First-principles data

electron-impact ion-pair formation from gas-phase HOCl giving OH⁺ and Cl⁻ by CCSD(T)//ωB97X-D3(BJ) (remark: not checked against measurements) -> thermochemical threshold at 0 K 11.70 eV
wurtzite AlN with Ca on 4.17% of the cation sites and O on 4.17% of the anion sites, zero external stress, random alloy modelled by one Al₄₆Ca₂N₄₆O₂ SQS by DFT (LDA) -> basal-plane static dielectric constant at fixed strain 8.18, ε_∥(0) for E ∥ c at fixed strain 9.92
low-density amorphous InGaZnO₄ (5.53 g/cm³), O atom (bonded to 1 Ga and 2 Zn; 2.29 Å from the defect) at interstitial H (charge +1; as a hydroxyl; nearest metals Zn at 2.3 Å, Ga at 2.4 Å, Zn at 2.8 Å, Zn at 2.9 Å and Zn at 3.1 Å) by HSE06 on r2SCAN geometries (remark: such values missed their lab check; a learned potential made the glass) -> ¹⁷O C_Q -4.02 MHz
pristine W(110), triethylaluminium adsorbed on a full inhibitor layer of (dimethylamino)trimethylsilane (bound by SiMe3(NMe2) → SiC5H14N* + ½ H2; 2.0 per nm²), cell footprint 1.48 nm², gas pressure set to 10 Pa by transition-state theory on rev-vdW-DF2//r2SCAN+rVV10 (remark: not checked against measurements; with estimated vibrations) -> log10 θ_eq of the intact molecule at 250 °C, neglecting reactions -8.7
chlorine-covered (111) surface of silicon, reaction P(SiH3)3(g) + Cl* → P(SiH3)2* + SiH3Cl(g) (exchange with a surface group; the two bonds swap partners) at a surface Si atom, calculated in a cell of 1.15 square nanometers by transition-state theory on HSE06-D3(BJ)//r2SCAN+rVV10 with a CCSD(T) cluster correction (remark: not checked against measurements) -> log10 of the reaction rate per free site (s⁻¹) from the gas phase at 1 Torr and 400 °C -23.0, log10 of the reaction rate per free site (s⁻¹) from the gas phase at 1 Torr and 600 °C -18.1, log10 of the reaction rate per free site (s⁻¹) from the gas phase at 1 Torr and 800 °C -15.1, log10 of the reaction rate per free site (s⁻¹) from the gas phase at 1 Torr and 1000 °C -13.0, log10 surface reaction rate constant (s⁻¹, from the adsorbed state, 400 °C) -15.0, log10 surface reaction rate constant (s⁻¹, from the adsorbed state, 600 °C) -9.7
wurtzite ZnO (P63mc), vacancy of Zn next to interstitial H, charge 0, spin 1/2, about C1 symmetry, nucleus: Zn with 4 O at 1.94 to 2.00 Å, 2.0 Å from the atom with the most spin, the lower in isotropic coupling's size of 2 such by DFT-HSE06 (remark: the isotropic part lacks core polarization) -> ⁶⁷Zn isotropic hyperfine interaction A_iso -17.9 MHz, ⁶⁷Zn anisotropic hyperfine constant b (A∥ = a + 2b) -1.66 MHz
a free-standing (101) film of 5 cation layers cut from monoclinic (P21/c) ZrO2, bare by r2SCAN+rVV10 (remark: not checked against measurements) -> ECN of cation layer 1 from each surface, averaged over the two sides 4.8, ECN of cation layer 2 from each surface, averaged over the two sides 5.7, ECN of cation layer 3 from each surface, averaged over the two sides 6.7
cleavage of the Ge–Ge bond in the Ge cluster model Ge(OH)₃-GeH₃ by aqueous OH⁻, 3 additional explicit water molecules, 1 M etchant, associative mechanism by B3LYP-D4/C-PCM (remark: this method missed its lab check; ωB97M-V's barriers for Ge and SiGe are far above those from measured etch rates) -> Gibbs energy change at 25 °C on going from the structure at the foot of the ωB97M-V barrier to the one at its top 87.7 kJ mol⁻¹